[ωB97M-V//ωB97X-D3(BJ)] gas-phase electron-impact dissociative ionization RuO₂H₂ + e⁻ → H⁺ + RuO₂H + 2e⁻ (remark: not checked against measurements): minimum energy thermochemically required for the reaction at 0 K = 16.41 eV